gaseous BiH, name: bismuth monohydride / binary-encounter-Bethe (BEB) theory on G0W0 levels//ωB97X-D3(BJ) (remark: not checked against measurements) / position of the maximum in the electron ionisation cross-section: 46 eV
α-cristobalite SiO2(101) with 4.9 single silanols per nm², O atom (in C12H29O4Zr; bonded to C and Zr; one of 3 alike) of reacted Zr(OiPr)4 (turned into C12H29O4Zr (with H from the slab, on O)), coverage 0.61 per nm² / r²SCAN on r²SCAN+rVV10 geometries (remark: other products may be lower) / ground-state Bader charge of O: -1.24 e / final-state partial charge on O from Bader analysis, including the charge of the core hole: -0.73 e / Bader electrons gained by the adsorbate upon core-hole creation (overestimates the charge transfer): 0.12 / highest minus lowest initial-state O 1s core-level shift (CLS) among like atoms: 0.33 eV
the reaction cod* + O* → cyclo[CCH2CH2CHCHCH2CH2CH]* + OH* on Ir(100), cod: 1,5-cyclooctadiene / harmonic transition-state theory on r²SCAN+rVV10//rev-vdW-DF2 (remark: the same calculation in rev-vdW-DF2 missed its lab check on barriers) / base-10 logarithm of the per-site forward rate constant in s⁻¹ at 200 °C and unit coverages: 5.9 / base-10 logarithm of the per-site forward rate constant in s⁻¹ at 300 °C and unit coverages: 7.1 / base-10 logarithm of the per-site forward rate constant in s⁻¹ at 400 °C and unit coverages: 8.0 / base-10 logarithm of the per-site reverse rate constant in s⁻¹ at 300 °C and unit coverages: 3.1
SiO2 on 4H-SiC(1-100), C atom (bonded to 3 Si at 1.78 to 1.79 Å; 3.4 Å from the defect's centre; 1.2 Å into the 4H-SiC from the interface) at interstitial C (charge -1; spin moment 1 μB; 1.2 Å into the amorphous SiO2 from the interface) in a stack / HSE06 ΔSCF (remark: atoms' shifts narrowly missed their lab check; one small model of the interface; the mean of any spin-split line) / C 1s BE shift (reference: mean peak position inside defect-free 4H-SiC): -2.36 eV
diamond cubic silicon, Pt_Si–Sb_Si complex, charge 0, spin 1/2, about Cs symmetry, nucleus: Pt with 3 Si at 2.30 to 2.33 Å and 1 Sb at 2.55 Å, part of the defect and with the most spin / PBEsol on HSE06 geometries (remark: transition-metal guests' couplings missed their lab check; much of the isotropic part may be the PAW potential's error; the orbital term is left out, and may be large) / isotropic hyperfine interaction a_iso with platinum-195: -86.9 MHz
Al(acac)I2 adsorbed on Al/Cu-terminated θ-CuAl2(101), acac: acetylacetonate / RPBE//rev-vdW-DF2 (remark: the same calculation in rev-vdW-DF2 missed its lab check; some starts fell apart, so it may be short-lived) / surface binding energy of the adsorbate, Eb (negative if bound): 0.75 eV / reaction energy of formation from solid aluminum and the gases CH4, H2O, HI and H2: 3.27 eV
the reaction Si3H8* → SiH3SiH2SiH2* + H* on Si-terminated HfSi(210) (axes b < c < a) / rev-vdW-DF2 (remark: not checked against measurements; an adsorbate has partly split) / reaction energy at infinite separation of the adsorbed species: -0.25 eV
bare Mo(110) slab, one impact of a neutral 25 eV He atom, arriving at 90° to the surface plane, directed at a point 0.1 Å from the highest molybdenum atom, line of approach 0.10 Å from top Mo and 1.47 Å from Mo 2.1 Å down from the top, target at 0 K, as the force on the impinging particle reaches its maximum / r²SCAN molecular dynamics (remark: one trajectory, not a mean) / net force on the projectile: 107.8 eV/Å / distance r from the incident particle to the nearest Mo atom: 0.96 Å / depth of the incident particle beneath the highest host atom (negative when above): -0.94 Å / kinetic energy carried by the projectile: 0.29 eV
a-In–Ga–Zn–O with cation ratio In:Ga:Zn = 10:1:1, O atom (bonded to 2 In and 1 Ga; 2.85 Å from the defect) at interstitial H (charge -1; as a hydroxyl; nearest metals In at 2.7 Å, In at 2.8 Å, In at 2.8 Å, In at 3.0 Å and In at 3.0 Å) / r²SCAN (remark: not checked against measurements; a learned potential made the glass; metals trap two of the electrons, and in HSE06 such forms are almost never as stable as charge +1; includes a lasting rearrangement of the glass; without the cell's charged background, about 0.2 eV higher per unit of positive charge; with the core hole its sign may differ) / initial-state oxygen 1s core-electron binding energy minus its mean value in the film without defects: 0.10 eV / initial-state ΔBE(O 1s) vs. the same atom without the defect: -0.19 eV
hydroxylated α-Al2O3(0001) slab bearing 15.3 bridging OH per square nanometer of surface, band of the O-H stretch of OH bonded to two Al (one mode per cell) at the reacting site after the step O-H* + RuCp2 → O-Ru(C5H5)* + CpH, cell covering 1.4 square nanometres / rev-vdW-DF2 (remark: not checked against measurements; the product may have lower forms) / out-of-plane IR intensity per cell: 5.7 km/mol
SiMe2Cl2 adsorbed on bare monoclinic HfO2(-111), coverage 0.76 per nm², reacted: split into SiC2H6Cl (on Hf and O) and Cl (on Hf), 1 Si-Cl bond opened / RPBE-D3//r²SCAN+rVV10 (remark: not checked against measurements; other products may be lower) / reactive chemisorption energy, gas-phase reference (negative = exothermic): -2.13 eV
interstitial O in amorphous In-Ga-Zn oxide (In:Ga:Zn = 4:2:3), at a site where it rests at charge 0 as a peroxide ion, with O bonded to In at 2.14 Å, In at 2.25 Å, In at 2.34 Å, and O bonded to In at 2.15 Å, Fermi level at the conduction band minimum, against ½O2 / DD-PBE0 (remark: a learned potential made the glass; not checked against measurements, and a related check on crystals missed; a single hole may be bound too weakly; one site in one model) / formation energy of the defect in the -1 charge state: 0.33 eV
wurtzite gallium(III) nitride [P6_3mc], Be_Ga–Zn_Ga complex, energetically preferred configuration in each charge state / r²SCAN (remark: not checked against measurements) / min eig(Pij), elastic dipole tensor, q = -1, EF − E_VBM = 0 (positive for expansion): -10.7 eV / middle eigenvalue of the elastic dipole tensor, charge state -1, EF at the valence band maximum (positive for lattice expansion): -6.7 eV / P_max(q = -1, EF = E_VBM), largest eigenvalue of the elastic dipole tensor (positive = expansion): -3.4 eV
clean (111) surface of aluminum, Mo atom (bonded to 6 F) of intact adsorbed MoF6, adsorbate coverage of 0.91 per nm² / PBEsol ΔSCF on r²SCAN+rVV10 geometries (remark: not checked against measurements; at best metastable, as a reacted form is lower; about the mean of a spin-split line; less sure for a transition metal in a compound) / Mo 3d5/2 BE shift from Mo with 6 bonded F neighbors in MoF6 vapor (WF of the adsorbate-free surface added): -9.47 eV
RhCl(PF3)2(ads) on NH-precovered Rh(211) with a NH areal density of 7.9 × 10^14 cm⁻², 1.78 nm² of surface per periodic cell / RPBE//rev-vdW-DF2 (remark: the same calculation in rev-vdW-DF2 missed its lab check on clean surfaces; an adsorbed state may be short-lived; it may split as it lands; a bond is so stretched that an adsorbate may be little more than its pieces) / change in adsorbate binding energy from the clean surface (positive = weakened, negative = strengthened): 1.06 eV
bare Ru(0001), band of the antisymmetric deformation of CH3 bonded to N (mixed with the umbrella of CH3 bonded to N; the higher in wavenumber of 2 such; 16 modes per cell) at the reacting site after the step Ta(NMe2)5 → Ta(NMe2)4* + NMe2*, 1.0 nm² cell / rev-vdW-DF2 (remark: not checked against measurements; the product may have lower forms) / out-of-plane IR intensity per cell: 8.6 km/mol
a-In–Ga–Zn–O with cation ratio In:Ga:Zn = 5:1:6, Zn atom (bonded to 4 O at 1.91 to 2.01 Å) (the lower in coupling of 2 such), defect-free quenched configuration #7 / LAK on r²SCAN geometries (remark: such values missed their lab check; a learned potential made the glass) / C_Q(⁶⁷Zn): 18.8 MHz
parallel bilayer of CdI2-type ZnCl2 on GaS in AbbA AbC stacking, site order bottom to top, uppercase = anion, coherently strained layers / r²SCAN+rVV10 (remark: not checked against measurements) / stacking energy relative to AbbA BcA: 53.53 meV per unit cell / spacing of the atomic planes bounding the van der Waals gap: 3.733 Å / change in electrostatic potential from the bottom vacuum to the top vacuum: 26.0 mV
clean (110) surface of GaSb, etch step *Ga + *SbH2 + HF(g) → *Ga-F + SbH3(g) (HF turning SbH2 into SbH3; once the site has reacted with 2 HF), simulation cell with a 1.58 nm² cross-section parallel to the surface / r²SCAN+rVV10 (remark: the reference surface relaxed to a lower form) / QTAIM charge of the reacting Sb atom in the transition state: 0.66 e / QTAIM charge of the reacting F atom in the transition state: -0.71 e / QTAIM charge of the reacting H atom in the transition state: 0.17 e
aqueous-phase attack of the OH⁻ ion that cleaves the Si–N bond of Si(NH2)2F-NHSiH3 (a cluster representing silicon nitride), 6 additional explicit waters, etchant concentration 1 mol/L, associative mechanism, alternative to the lowest-energy path located / r²SCAN-D4/SMD//B3LYP-D4 (remark: this method missed its lab check; ωB97M-V's Si-N barriers are far below those from measured etch rates) / ΔG‡ at 25 °C (maximum rise in G from the reactants or any prior minimum): 43.6 kJ/mol
rhodium silicide [Pnma], He_i diffusion, via kick-out of Si by He, at the rate-limiting saddle point for 3D diffusion, He coordinated by 4 Rh and 3 Si, host Si off-lattice / r²SCAN / minimum He-Rh distance: 2.01 Å / minimum He-Si distance: 2.25 Å / d(He–V_Si) with the vacancy at the nearest ideal Si site: 1.56 Å / site-to-site distance d for the He jump: 2.09 Å
tungsten [Im-3m], randomly placed Zr atoms on W sites, N_defects/N_sites = 3.0/100 / LDA on PBEsol geometries / density of states at the Fermi level: 0.42 states/(eV atom)
second intermediate in the aqueous cleavage of the In-O bond of In(OH)2(H2O)-OSi(OH)3 (a cluster model of a silicate of In) by HF with H3O⁺, 3 further explicit waters, etchant at 1 mol/L, its parts already together, a path on which the metal first binds the new group; at this point: with the bond whole and a new group other than water on the metal / B3LYP-D4/C-PCM / d(In–O) for the bond to the leaving group: 2.294 Å / In-F bond length (entering group): 2.076 Å / new bond–leaving group bond angle: 87 degrees
a shorted capacitor of polar (Pca21) Hf0.5Zr0.5O2 (001) between Rh(001) electrodes, 8 cation planes thick, ordered alloy, fcc Rh strained to fit the film, abrupt single-domain model, polarization counted from cubic fluorite / TASK on r²SCAN+rVV10 geometries (remark: the same calculation in r2SCAN+rVV10 missed its lab check; the electrode is strained by up to 6.2%; an electrode reconstructed; includes any change in the interface's bonding) / electron barrier change ΔΦn upon polarization switching (away from the electrode minus toward it): -0.73 eV
m-ZrO2 (P21/c) with 1.56% N and 1.56% F on the anion sublattice, Zr32O62NF cell at its equilibrium lattice parameters / HSE06 on r²SCAN+rVV10 geometries (remark: not checked against measurements) / total energy relative to the ferroelectric orthorhombic phase (Pca21): -65.5 meV per formula unit
4-atom magnesium cluster supported on bare β-Si3N4(0001), most stable structure located, not reacted with the substrate / HSE06+D3(BJ)//r²SCAN+rVV10 (remark: the same calculation in r2SCAN+rVV10 missed its lab check; the surface is metastable, as it has a lower form) / cohesive energy per atom of the adsorbed cluster, including its bonding to the surface, vs. free atoms (positive = bound): 3.44 eV / energy required to break up into separate 2- and 2-atom clusters on the surface: -0.09 eV
zinc-blende AlAs [F-43m], C migration by the interstitial mechanism, path: the lowest for long-range travel, charge -2 / PBEsol (remark: a rival form or path lies close; not checked against measurements) / lowest principal value of the migration dipole tensor, P_saddle − ⟨P_ground⟩ with the ground state averaged over its orientations (positive when it dilates the lattice): 1.9 eV / intermediate principal value of the saddle-point elastic dipole tensor relative to the orientation-averaged ground state (positive = expansive): 3.4 eV / ΔP_max, largest principal elastic dipole of the transition state after subtracting the orientation-averaged ground-state dipole (positive for dilatation of the crystal): 4.6 eV
amorphous In-Zn mixed oxide with a molar In-to-Zn ratio of 1:2, In atom (with a share of the trapped electrons; neighbours O at 2.13, 2.16, 2.16, 2.22 and 2.25 Å; nearest metal Zn at 2.88 Å; 2.53 Å from the defect) at interstitial H (charge -1; as a hydroxyl; nearest metals Zn at 2.4 Å, In at 2.5 Å, Zn at 2.6 Å, In at 2.7 Å and Zn at 2.7 Å) / LAK on r²SCAN geometries (remark: such values missed their lab check, which had only other elements; a learned potential made the glass; it may ionize in a larger cell; metals trap two of the electrons, and in HSE06 such forms are almost never as stable as charge +1; the sign means little, as η is near 1) / ¹¹⁵In NQCC (C_Q): -112 MHz / ηQ: 0.93
gaseous MoCp2, name: bis(cyclopentadienyl)molybdenum / binary-encounter-Bethe (BEB) theory on G0W0 levels//ωB97X-D3(BJ) (remark: not checked against measurements) / total electron-impact ionization cross section at 8 eV: 0.935 Å² / total electron-impact ionization cross section at 10 eV: 2.69 Å² / total electron-impact ionization cross section at 12 eV: 4.91 Å² / total electron-impact ionization cross section at 15 eV: 8.83 Å² / total electron-impact ionization cross section at 20 eV: 15.5 Å² / total electron-impact ionization cross section at 30 eV: 24.6 Å²
amorphous Ga2O3, Ga atom (bonded to 5 O; to 4 O without the defect; 3.43 Å from the defect) at an O vacancy (charge +2; the missing O was bonded to 3 Ga; nearest metals Ga at 1.9 Å, Ga at 1.9 Å, Ga at 2.0 Å, Ga at 3.1 Å and Ga at 3.2 Å) / r²SCAN (remark: not checked against measurements; a learned potential made the glass; without the cell's charged background, about 0.2 eV higher per unit of positive charge; with the core hole its sign may differ) / initial-state gallium 1s core-electron binding energy minus its mean value in the film without defects: 0.01 eV / initial-state ΔBE(Ga 1s) vs. the same atom without the defect: 0.17 eV
Li-Ti co-doped h-BN-like GaN (8.33% Li, 16.7% Ti of cation sites), constrained to be planar, unstressed, disorder represented by a single Ga36Ti8Li4N48 quasirandom cell / r²SCAN (remark: not checked against measurements) / unit-cell edge length a: 3.351 Å / cell length c: 4.557 Å
cassiterite (stannic oxide), point defect Mo_Sn, net magnetization 0 μB (q = +2), 1 μB (q = +1) / HISS + one-dimensional multiphonon theory with HSE06 coupling (remark: other routes probably dominate; such values missed their lab check badly, and real capture can be far faster) / direct multiphonon-emission cross section for conduction-band electron capture at 300 K, q = +2: 7.9e-20 cm²